Relaxed structures from a DFT study of a neutral Pb atom on Si's site in clean Si(001)-2×1, strained by +3.0% in its plane

They can include metastable forms and reference structures, such as a clean host or a free molecule. Learned potentials proposed many of the starting structures, and made any amorphous part.

A slab (H32PbSi223), relaxed in r2SCAN+rVV10 with the first 64 atoms held:
256
Lattice="15.836 0 0 0 15.836 0 0 0 30" pbc="T T F"
H 1.154 1.98 6
H 2.805 1.98 6
H 5.113 1.98 6
H 6.764 1.98 6
H 9.072 1.98 6
H 10.723 1.98 6
H 13.031 1.98 6
H 14.682 1.98 6
H 1.154 5.939 6
H 2.805 5.939 6
H 5.113 5.939 6
H 6.764 5.939 6
H 9.072 5.939 6
H 10.723 5.939 6
H 13.031 5.939 6
H 14.682 5.939 6
H 1.154 9.898 6
H 2.805 9.898 6
H 5.113 9.898 6
H 6.764 9.898 6
H 9.072 9.898 6
H 10.723 9.898 6
H 13.031 9.898 6
H 14.682 9.898 6
H 1.154 13.857 6
H 2.805 13.857 6
H 5.113 13.857 6
H 6.764 13.857 6
H 9.072 13.857 6
H 10.723 13.857 6
H 13.031 13.857 6
H 14.682 13.857 6
Si 0 1.98 6.942
Si 3.959 1.98 6.942
Si 7.918 1.98 6.942
Si 11.877 1.98 6.942
Si 0 5.939 6.942
Si 3.959 5.939 6.942
Si 7.918 5.939 6.942
Si 11.877 5.939 6.942
Si 0 9.898 6.942
Si 3.959 9.898 6.942
Si 7.918 9.898 6.942
Si 11.877 9.898 6.942
Si 0 13.857 6.942
Si 3.959 13.857 6.942
Si 7.918 13.857 6.942
Si 11.877 13.857 6.942
Si 0 0 8.273
Si 3.959 0 8.273
Si 7.918 0 8.273
Si 11.877 0 8.273
Si 0 3.959 8.273
Si 3.959 3.959 8.273
Si 7.918 3.959 8.273
Si 11.877 3.959 8.273
Si 0 7.918 8.273
Si 3.959 7.918 8.273
Si 7.918 7.918 8.273
Si 11.877 7.918 8.273
Si 0 11.877 8.273
Si 3.959 11.877 8.273
Si 7.918 11.877 8.273
Si 11.877 11.877 8.273
Si 1.979 0 9.591
Si 5.939 0 9.605
Si 9.897 0 9.597
Si 13.856 0 9.605
Si 1.98 3.958 9.596
Si 5.939 3.959 9.606
Si 9.898 3.959 9.598
Si 13.857 3.959 9.606
Si 1.979 7.918 9.595
Si 5.939 7.918 9.605
Si 9.897 7.918 9.598
Si 13.856 7.918 9.605
Si 1.98 11.878 9.596
Si 5.939 11.877 9.606
Si 9.898 11.877 9.598
Si 13.856 11.877 9.606
Si 1.979 1.975 10.915
Si 5.939 1.979 10.937
Si 9.898 1.979 10.922
Si 13.856 1.979 10.938
Si 1.979 5.939 10.919
Si 5.939 5.938 10.937
Si 9.898 5.938 10.923
Si 13.856 5.938 10.937
Si 1.979 9.897 10.919
Si 5.939 9.898 10.937
Si 9.898 9.898 10.923
Si 13.856 9.898 10.937
Si 1.979 13.861 10.915
Si 5.94 13.857 10.937
Si 9.898 13.857 10.922
Si 13.856 13.857 10.938
Si 0.012 1.975 12.253
Si 3.946 1.974 12.251
Si 7.929 1.979 12.259
Si 11.867 1.979 12.26
Si 0.01 5.938 12.256
Si 3.949 5.938 12.255
Si 7.927 5.938 12.259
Si 11.868 5.939 12.259
Si 0.01 9.898 12.256
Si 3.949 9.899 12.255
Si 7.927 9.898 12.259
Si 11.868 9.898 12.259
Si 0.012 13.86 12.253
Si 3.946 13.863 12.251
Si 7.929 13.857 12.259
Si 11.867 13.857 12.26
Si 0.017 0 13.587
Si 3.951 0 13.588
Si 7.936 0 13.59
Si 11.869 0 13.591
Si 0.015 3.953 13.577
Si 3.935 3.951 13.574
Si 7.927 3.958 13.588
Si 11.861 3.959 13.588
Si 0.017 7.918 13.584
Si 3.948 7.918 13.584
Si 7.932 7.918 13.587
Si 11.87 7.918 13.589
Si 0.015 11.882 13.577
Si 3.935 11.885 13.574
Si 7.927 11.877 13.588
Si 11.861 11.877 13.588
Si 1.985 0 14.946
Si 5.945 0 14.89
Si 9.903 0 14.95
Si 13.863 0 14.89
Si 5.921 3.945 14.869
Si 1.975 3.957 14.941
Si 13.862 3.95 14.874
Si 1.983 7.918 14.944
Si 5.94 7.918 14.884
Si 9.901 7.918 14.944
Si 13.864 7.918 14.887
Si 1.975 11.879 14.941
Si 5.921 11.892 14.869
Si 13.862 11.885 14.874
Si 9.894 3.963 14.951
Si 9.894 11.873 14.951
Si 5.94 1.979 16.206
Si 13.862 1.981 16.204
Si 5.919 5.918 16.178
Si 13.87 5.924 16.187
Si 5.919 9.917 16.177
Si 13.869 9.912 16.188
Si 5.94 13.857 16.206
Si 13.862 13.854 16.204
Si 1.982 1.98 16.287
Si 9.9 1.982 16.291
Si 1.978 5.937 16.284
Si 9.896 5.947 16.294
Si 1.978 9.899 16.284
Si 9.896 9.889 16.294
Si 1.982 13.856 16.287
Si 9.9 13.854 16.29
Si 7.843 5.919 17.545
Si 7.843 9.917 17.545
Si 4.005 1.979 17.576
Si 7.877 1.983 17.579
Si 11.927 1.984 17.575
Si 15.796 1.981 17.576
Si 3.999 5.937 17.571
Si 11.943 5.928 17.558
Si 15.794 5.937 17.576
Si 3.999 9.899 17.571
Si 11.943 9.907 17.558
Si 15.794 9.9 17.576
Si 4.005 13.857 17.576
Si 7.877 13.854 17.579
Si 11.927 13.851 17.575
Si 15.796 13.856 17.577
Si 7.618 7.918 18.789
Si 12.071 7.917 18.837
Si 3.998 0 18.907
Si 7.848 0.001 18.906
Si 11.928 0 18.899
Si 15.759 0.001 18.903
Si 4.042 3.961 18.901
Si 7.882 3.963 18.914
Si 11.968 3.963 18.909
Si 15.805 3.96 18.908
Si 3.96 7.918 18.905
Si 15.768 7.918 18.906
Si 4.042 11.875 18.901
Si 7.882 11.874 18.913
Si 11.967 11.872 18.91
Si 15.806 11.877 18.908
Si 1.951 0 20.104
Si 9.889 -0.001 20.096
Si 9.935 3.893 20.105
Si 2.016 3.958 20.104
Si 1.939 7.919 20.105
Si 2.017 11.878 20.104
Si 9.934 11.94 20.105
Pb 9.805 7.915 20.152
Si 5.918 0 20.359
Si 13.836 0 20.362
Si 5.965 3.958 20.363
Si 13.891 3.958 20.367
Si 5.845 7.918 20.37
Si 13.876 7.918 20.379
Si 5.965 11.879 20.364
Si 13.891 11.879 20.367
Si 9.918 1.938 21.394
Si 1.985 1.979 21.397
Si 1.979 5.938 21.395
Si 1.98 9.899 21.396
Si 1.986 13.857 21.397
Si 9.916 13.895 21.394
Si 9.909 5.708 21.577
Si 9.909 10.122 21.575
Si 5.948 1.98 21.74
Si 13.857 1.978 21.746
Si 5.947 13.857 21.74
Si 13.858 13.858 21.745
Si 5.931 5.933 21.752
Si 13.857 5.931 21.758
Si 5.931 9.903 21.753
Si 13.858 9.906 21.758
Si 0.138 1.879 22.925
Si 8.071 1.895 22.903
Si 3.834 2.078 22.925
Si 11.751 2.088 22.942
Si 3.818 5.838 22.931
Si 0.139 6.031 22.93
Si 0.139 9.804 22.931
Si 3.819 10.001 22.933
Si 3.834 13.76 22.925
Si 11.75 13.754 22.94
Si 8.07 13.946 22.905
Si 0.138 13.955 22.925
Si 11.785 5.799 23.025
Si 8.001 6.014 23.037
Si 8.003 9.823 23.035
Si 11.783 10.037 23.022
Si 2.955 0.001 23.636
Si 10.884 0.004 23.628
Si 1.017 3.954 23.642
Si 2.948 7.92 23.643
Si 1.018 11.881 23.644
Si 8.929 3.974 23.701
Si 10.893 7.917 23.664
Si 8.927 11.867 23.699
Si 0.734 -0.001 24.279
Si 8.657 0.003 24.263
Si 3.238 3.954 24.285
Si 0.727 7.918 24.279
Si 8.674 7.918 24.302
Si 3.24 11.884 24.288
Si 11.183 3.917 24.409
Si 11.177 11.922 24.396

A slab (H32PbSi223), relaxed in r2SCAN+rVV10 with the first 64 atoms held:
256
Lattice="15.836 0 0 0 15.836 0 0 0 30" pbc="T T F"
H 1.154 1.98 6
H 2.805 1.98 6
H 5.113 1.98 6
H 6.764 1.98 6
H 9.072 1.98 6
H 10.723 1.98 6
H 13.031 1.98 6
H 14.682 1.98 6
H 1.154 5.939 6
H 2.805 5.939 6
H 5.113 5.939 6
H 6.764 5.939 6
H 9.072 5.939 6
H 10.723 5.939 6
H 13.031 5.939 6
H 14.682 5.939 6
H 1.154 9.898 6
H 2.805 9.898 6
H 5.113 9.898 6
H 6.764 9.898 6
H 9.072 9.898 6
H 10.723 9.898 6
H 13.031 9.898 6
H 14.682 9.898 6
H 1.154 13.857 6
H 2.805 13.857 6
H 5.113 13.857 6
H 6.764 13.857 6
H 9.072 13.857 6
H 10.723 13.857 6
H 13.031 13.857 6
H 14.682 13.857 6
Si 0 1.98 6.942
Si 3.959 1.98 6.942
Si 7.918 1.98 6.942
Si 11.877 1.98 6.942
Si 0 5.939 6.942
Si 3.959 5.939 6.942
Si 7.918 5.939 6.942
Si 11.877 5.939 6.942
Si 0 9.898 6.942
Si 3.959 9.898 6.942
Si 7.918 9.898 6.942
Si 11.877 9.898 6.942
Si 0 13.857 6.942
Si 3.959 13.857 6.942
Si 7.918 13.857 6.942
Si 11.877 13.857 6.942
Si 0 0 8.273
Si 3.959 0 8.273
Si 7.918 0 8.273
Si 11.877 0 8.273
Si 0 3.959 8.273
Si 3.959 3.959 8.273
Si 7.918 3.959 8.273
Si 11.877 3.959 8.273
Si 0 7.918 8.273
Si 3.959 7.918 8.273
Si 7.918 7.918 8.273
Si 11.877 7.918 8.273
Si 0 11.877 8.273
Si 3.959 11.877 8.273
Si 7.918 11.877 8.273
Si 11.877 11.877 8.273
Si 5.939 -0.001 9.606
Si 9.897 -0.001 9.598
Si 1.978 3.958 9.597
Si 5.938 3.958 9.606
Si 9.897 3.958 9.599
Si 13.857 3.958 9.605
Si 1.979 7.919 9.597
Si 5.939 7.918 9.606
Si 9.898 7.918 9.599
Si 13.858 7.919 9.605
Si 1.977 11.882 9.593
Si 5.939 11.878 9.606
Si 9.897 11.878 9.598
Si 13.859 11.881 9.602
Si 1.977 15.832 9.593
Si 13.859 15.832 9.602
Si 1.973 1.972 10.913
Si 5.938 1.978 10.938
Si 9.898 1.978 10.924
Si 13.863 1.973 10.929
Si 1.978 5.939 10.922
Si 5.937 5.938 10.938
Si 9.899 5.938 10.924
Si 13.859 5.938 10.936
Si 1.973 9.905 10.913
Si 5.938 9.899 10.938
Si 9.898 9.899 10.924
Si 13.863 9.904 10.928
Si 1.979 13.857 10.924
Si 5.939 13.857 10.94
Si 9.897 13.857 10.926
Si 13.857 13.857 10.938
Si 3.938 1.966 12.244
Si 11.88 1.967 12.245
Si 3.938 9.912 12.243
Si 11.88 9.911 12.244
Si 0.009 1.976 12.258
Si 7.927 1.98 12.264
Si 0.009 5.938 12.262
Si 3.947 5.939 12.258
Si 7.926 5.939 12.259
Si 11.872 5.938 12.258
Si 0.009 9.9 12.258
Si 7.927 9.896 12.264
Si 0.009 13.857 12.261
Si 3.95 13.857 12.262
Si 7.926 13.856 12.264
Si 11.869 13.857 12.262
Si 0.009 -0.002 13.592
Si 3.942 -0.001 13.59
Si 7.926 0 13.595
Si 11.864 -0.001 13.59
Si 3.932 3.939 13.566
Si 11.887 3.941 13.567
Si 0.017 3.955 13.589
Si 7.934 3.963 13.593
Si 0.01 7.921 13.589
Si 3.924 7.939 13.564
Si 7.927 7.914 13.593
Si 11.88 7.937 13.565
Si 0.016 11.878 13.59
Si 3.949 11.879 13.591
Si 7.933 11.876 13.594
Si 11.871 11.878 13.591
Si 5.932 0 14.896
Si 13.853 -0.002 14.895
Si 5.915 3.936 14.86
Si 9.931 3.939 14.918
Si 1.981 3.956 14.949
Si 13.866 3.956 14.893
Si 1.973 7.92 14.949
Si 5.904 7.943 14.859
Si 9.923 7.939 14.917
Si 13.856 7.922 14.892
Si 1.983 11.878 14.949
Si 5.942 11.877 14.896
Si 9.903 11.877 14.949
Si 13.863 11.879 14.894
Si 9.895 0 14.95
Si 1.975 15.834 14.95
Si 5.757 5.94 16.091
Si 5.934 1.978 16.219
Si 13.859 1.977 16.213
Si 10.073 5.939 16.182
Si 13.886 5.939 16.21
Si 5.933 9.899 16.219
Si 13.859 9.9 16.212
Si 5.938 13.856 16.216
Si 13.857 13.856 16.214
Si 1.978 1.977 16.293
Si 9.901 1.979 16.296
Si 1.956 5.938 16.295
Si 1.978 9.899 16.292
Si 9.901 9.899 16.296
Si 1.98 13.856 16.294
Si 9.898 13.856 16.294
Si 7.874 1.927 17.59
Si 3.998 1.974 17.587
Si 11.923 1.974 17.583
Si 15.794 1.976 17.585
Si 3.953 5.938 17.587
Pb 7.871 5.943 17.598
Si 11.975 5.938 17.585
Si 15.796 5.938 17.588
Si 3.997 9.902 17.587
Si 11.923 9.904 17.583
Si 15.794 9.898 17.583
Si 7.874 9.951 17.589
Si 4.001 13.855 17.586
Si 7.876 13.858 17.587
Si 11.92 13.855 17.584
Si 15.794 13.856 17.584
Si 3.993 3.951 18.919
Si 11.91 3.952 18.912
Si 15.756 3.954 18.915
Si 4.043 7.925 18.914
Si 11.962 7.927 18.909
Si 15.806 7.922 18.917
Si 3.989 11.879 18.921
Si 7.833 11.905 18.921
Si 11.907 11.879 18.92
Si 15.753 11.876 18.912
Si 4.04 15.832 18.916
Si 7.885 15.809 18.926
Si 11.959 15.832 18.912
Si 15.804 15.834 18.918
Si 7.832 3.774 19.045
Si 7.889 8.11 19.054
Si 9.936 -0.001 20.122
Si 1.948 3.953 20.12
Si 2.016 7.923 20.12
Si 1.942 11.878 20.118
Si 9.863 11.887 20.124
Si 2.013 15.833 20.12
Si 9.888 3.933 20.157
Si 9.962 7.965 20.161
Si 5.884 3.922 20.418
Si 13.826 3.952 20.37
Si 13.885 7.923 20.369
Si 5.942 7.956 20.417
Si 5.903 11.881 20.381
Si 13.827 11.875 20.369
Si 5.962 15.829 20.38
Si 13.884 15.832 20.368
Si 1.982 1.974 21.418
Si 9.93 1.963 21.445
Si 1.981 5.939 21.406
Si 9.897 5.948 21.406
Si 1.98 9.902 21.417
Si 1.973 13.856 21.414
Si 9.896 13.864 21.417
Si 9.92 9.933 21.457
Si 13.854 5.938 21.743
Si 13.851 13.853 21.748
Si 5.915 1.952 21.792
Si 13.856 1.971 21.755
Si 5.941 5.939 21.756
Si 5.917 9.921 21.795
Si 13.861 9.901 21.757
Si 5.931 13.855 21.766
Si 0.13 2.068 22.936
Si 8.054 2.055 22.944
Si 0.13 5.844 22.927
Si 8.056 5.851 22.933
Si 3.823 6.031 22.937
Si 11.744 6.032 22.929
Si 0.132 10.001 22.943
Si 0.12 13.757 22.937
Si 11.743 13.936 22.939
Si 3.81 1.855 22.973
Si 11.764 1.851 22.973
Si 3.81 9.818 22.971
Si 11.772 9.811 22.986
Si 8.046 10.01 22.966
Si 8.048 13.748 22.953
Si 3.812 13.949 22.953
Si 10.886 3.941 23.647
Si 2.949 3.949 23.657
Si 1.002 7.92 23.652
Si 8.929 7.934 23.659
Si 2.919 11.885 23.68
Si 10.869 11.867 23.684
Si 0.997 15.826 23.663
Si 8.933 15.814 23.669
Si 0.725 3.959 24.269
Si 8.666 3.955 24.253
Si 3.221 7.912 24.29
Si 11.152 7.909 24.291
Si 0.694 11.883 24.309
Si 8.635 11.882 24.338
Si 3.211 15.817 24.325
Si 11.156 15.803 24.315

A slab (H32PbSi223), relaxed in r2SCAN+rVV10 with the first 64 atoms held:
256
Lattice="15.836 0 0 0 15.836 0 0 0 30" pbc="T T F"
H 1.154 1.98 6
H 2.805 1.98 6
H 5.113 1.98 6
H 6.764 1.98 6
H 9.072 1.98 6
H 10.723 1.98 6
H 13.031 1.98 6
H 14.682 1.98 6
H 1.154 5.939 6
H 2.805 5.939 6
H 5.113 5.939 6
H 6.764 5.939 6
H 9.072 5.939 6
H 10.723 5.939 6
H 13.031 5.939 6
H 14.682 5.939 6
H 1.154 9.898 6
H 2.805 9.898 6
H 5.113 9.898 6
H 6.764 9.898 6
H 9.072 9.898 6
H 10.723 9.898 6
H 13.031 9.898 6
H 14.682 9.898 6
H 1.154 13.857 6
H 2.805 13.857 6
H 5.113 13.857 6
H 6.764 13.857 6
H 9.072 13.857 6
H 10.723 13.857 6
H 13.031 13.857 6
H 14.682 13.857 6
Si 0 1.98 6.942
Si 3.959 1.98 6.942
Si 7.918 1.98 6.942
Si 11.877 1.98 6.942
Si 0 5.939 6.942
Si 3.959 5.939 6.942
Si 7.918 5.939 6.942
Si 11.877 5.939 6.942
Si 0 9.898 6.942
Si 3.959 9.898 6.942
Si 7.918 9.898 6.942
Si 11.877 9.898 6.942
Si 0 13.857 6.942
Si 3.959 13.857 6.942
Si 7.918 13.857 6.942
Si 11.877 13.857 6.942
Si 0 0 8.273
Si 3.959 0 8.273
Si 7.918 0 8.273
Si 11.877 0 8.273
Si 0 3.959 8.273
Si 3.959 3.959 8.273
Si 7.918 3.959 8.273
Si 11.877 3.959 8.273
Si 0 7.918 8.273
Si 3.959 7.918 8.273
Si 7.918 7.918 8.273
Si 11.877 7.918 8.273
Si 0 11.877 8.273
Si 3.959 11.877 8.273
Si 7.918 11.877 8.273
Si 11.877 11.877 8.273
Si 5.939 -0.001 9.606
Si 9.897 -0.001 9.598
Si 1.979 3.958 9.597
Si 5.939 3.959 9.606
Si 9.898 3.959 9.599
Si 13.858 3.958 9.605
Si 1.978 7.919 9.597
Si 5.938 7.919 9.606
Si 9.897 7.918 9.599
Si 13.857 7.919 9.605
Si 1.977 11.881 9.593
Si 5.939 11.878 9.606
Si 9.897 11.878 9.598
Si 13.859 11.881 9.602
Si 1.977 15.831 9.593
Si 13.859 15.832 9.602
Si 1.973 1.972 10.913
Si 5.938 1.978 10.938
Si 9.898 1.978 10.924
Si 13.863 1.973 10.929
Si 1.978 5.939 10.922
Si 5.937 5.939 10.938
Si 9.899 5.939 10.924
Si 13.859 5.939 10.936
Si 1.973 9.905 10.913
Si 5.938 9.899 10.938
Si 9.898 9.899 10.924
Si 13.863 9.904 10.929
Si 1.979 13.856 10.924
Si 5.939 13.856 10.94
Si 9.897 13.856 10.926
Si 13.857 13.856 10.939
Si 3.938 1.966 12.243
Si 11.88 1.967 12.244
Si 3.938 9.911 12.244
Si 11.88 9.91 12.245
Si 0.009 1.976 12.258
Si 7.927 1.981 12.264
Si 0.009 5.938 12.262
Si 3.947 5.939 12.258
Si 7.926 5.938 12.259
Si 11.872 5.939 12.258
Si 0.009 9.901 12.258
Si 7.927 9.896 12.264
Si 0.009 13.856 12.261
Si 3.95 13.857 12.262
Si 7.926 13.856 12.264
Si 11.869 13.857 12.261
Si 0.016 -0.001 13.59
Si 3.949 -0.001 13.591
Si 7.933 0 13.594
Si 11.871 -0.001 13.59
Si 3.924 3.939 13.564
Si 11.88 3.941 13.565
Si 0.01 3.955 13.589
Si 7.927 3.963 13.593
Si 0.017 7.921 13.589
Si 3.931 7.938 13.565
Si 7.934 7.913 13.593
Si 11.887 7.937 13.567
Si 0.009 11.878 13.592
Si 3.942 11.879 13.59
Si 7.926 11.876 13.595
Si 11.863 11.878 13.59
Si 1.983 -0.001 14.95
Si 5.942 0.001 14.896
Si 9.903 0 14.949
Si 13.863 -0.001 14.893
Si 5.904 3.935 14.859
Si 9.923 3.938 14.917
Si 1.973 3.957 14.949
Si 13.856 3.956 14.892
Si 1.981 7.921 14.949
Si 5.915 7.941 14.86
Si 9.931 7.938 14.918
Si 13.866 7.921 14.892
Si 5.931 11.877 14.896
Si 13.852 11.878 14.894
Si 1.975 11.879 14.95
Si 9.895 11.876 14.95
Si 5.756 5.938 16.091
Si 5.933 1.978 16.218
Si 13.859 1.977 16.211
Si 10.073 5.938 16.183
Si 13.886 5.938 16.211
Si 5.933 9.899 16.218
Si 13.859 9.9 16.212
Si 5.938 13.857 16.216
Si 13.857 13.857 16.213
Si 1.978 1.978 16.292
Si 9.901 1.978 16.295
Si 1.957 5.939 16.295
Si 1.978 9.9 16.293
Si 9.901 9.898 16.297
Si 1.979 13.857 16.294
Si 9.898 13.857 16.294
Si 7.874 1.927 17.589
Si 3.997 1.974 17.587
Si 11.923 1.973 17.582
Si 15.793 1.979 17.583
Si 3.954 5.938 17.588
Pb 7.87 5.935 17.598
Si 11.976 5.938 17.585
Si 15.796 5.94 17.589
Si 3.998 9.902 17.587
Si 11.923 9.902 17.583
Si 15.794 9.901 17.585
Si 7.873 9.951 17.589
Si 4.002 13.858 17.586
Si 7.875 13.856 17.587
Si 11.921 13.857 17.583
Si 15.793 13.858 17.585
Si 15.752 0.001 18.912
Si 4.044 3.952 18.914
Si 11.963 3.95 18.909
Si 15.806 3.956 18.917
Si 3.993 7.926 18.919
Si 11.91 7.924 18.913
Si 15.755 7.923 18.915
Si 4.04 11.881 18.916
Si 7.885 11.904 18.924
Si 11.96 11.88 18.912
Si 15.804 11.88 18.917
Si 3.988 15.833 18.921
Si 7.832 15.809 18.92
Si 11.908 15.834 18.918
Si 7.83 8.104 19.046
Si 7.889 3.769 19.053
Si 1.942 -0.001 20.119
Si 2.016 3.953 20.12
Si 1.948 7.925 20.121
Si 2.013 11.881 20.118
Si 9.935 11.877 20.12
Si 9.863 15.827 20.12
Si 9.963 3.914 20.16
Si 9.887 7.944 20.157
Si 13.826 0.001 20.369
Si 5.943 3.922 20.418
Si 13.886 3.955 20.37
Si 13.825 7.924 20.37
Si 5.882 7.955 20.42
Si 5.962 11.884 20.38
Si 13.884 11.881 20.369
Si 5.903 15.832 20.381
Si 1.98 1.975 21.417
Si 1.981 5.938 21.404
Si 9.896 5.93 21.405
Si 1.983 9.904 21.417
Si 9.928 9.915 21.444
Si 1.973 13.857 21.413
Si 9.896 13.851 21.413
Si 9.921 1.944 21.453
Si 13.855 5.939 21.743
Si 13.85 13.86 21.749
Si 5.917 1.956 21.796
Si 13.86 1.977 21.758
Si 5.94 5.938 21.757
Si 5.914 9.925 21.794
Si 13.855 9.906 21.756
Si 5.931 13.858 21.766
Si 0.133 1.872 22.944
Si 3.821 5.844 22.937
Si 11.742 5.844 22.93
Si 0.133 6.036 22.927
Si 8.056 6.028 22.937
Si 0.132 9.805 22.936
Si 8.053 9.818 22.947
Si 11.74 13.773 22.938
Si 0.122 13.957 22.937
Si 8.051 13.967 22.949
Si 8.049 1.863 22.964
Si 3.809 2.062 22.971
Si 11.77 2.07 22.986
Si 3.807 10.027 22.974
Si 11.762 10.028 22.973
Si 3.811 13.763 22.953
Si 1.004 3.955 23.646
Si 2.946 7.93 23.649
Si 10.881 7.936 23.642
Si 10.867 0.01 23.679
Si 8.932 3.945 23.652
Si 0.999 11.886 23.657
Si 8.937 11.896 23.662
Si 2.917 15.829 23.673
Si 3.218 3.966 24.293
Si 11.153 3.969 24.3
Si 0.727 7.917 24.276
Si 8.662 7.921 24.267
Si 3.21 11.899 24.332
Si 11.158 11.91 24.325
Si 0.695 15.828 24.314
Si 8.632 15.83 24.348
